First-principles data

According to PET-OMat-S (machine-learned potential), rhombohedral In$_{3}$BPSb$_{3}$ (R3m) has a Hill shear modulus of 21.39 GPa, an aggregate Young's modulus Y (VRH) of 55.92 GPa, a single-crystal elastic constant C11 of 72.37 GPa, a single-crystal elastic constant C12 of 31.92 GPa, a single-crystal elastic constant C13 of 32.60 GPa and a single-crystal elastic constant C33 of 101.9 GPa.
According to Stillinger-Weber (force field), monoclinic Cd$_{2}$Hg$_{2}$S$_{3}$Te (Pc) has a Hill shear modulus of 27.12 GPa, an aggregate Young's modulus Y (VRH) of 70.42 GPa, a maximum phonon frequency at Γ (simulation cell) of 360.2 1/cm, an energy of mixing ΔE$_{mix}$ (reference states: Hg$_{4}$S$_{3}$Te and Cd$_{4}$S$_{3}$Te, both in space group Pmn21) of -0.008 meV/atom, a Poisson's ratio from the Hill-averaged bulk and shear moduli of 0.298 and a polycrystalline longitudinal sound velocity of 3.798 km/s.
According to PET-OMAD-S (machine-learned potential), tetragonal ZnInGaTe$_{4}$ (I$\bar{4}$) has a Hill shear modulus of 19.35 GPa, an aggregate Young's modulus Y (VRH) of 49.14 GPa, a single-crystal elastic constant C11 of 54.37 GPa, a single-crystal elastic constant C12 of 31.51 GPa, a single-crystal elastic constant C13 of 25.49 GPa and a single-crystal elastic constant C33 of 48.25 GPa.
At the DFT (PBEsol) level, cubic Li$_{2}$CaSi (F$\bar{4}$3m) shows a Hill shear modulus of 17.40 GPa, an aggregate Young's modulus Y (VRH) of 45.13 GPa, a single-crystal elastic constant C11 of 53.38 GPa, a single-crystal elastic constant C12 of 28.81 GPa and a single-crystal elastic constant C44 of 21.98 GPa.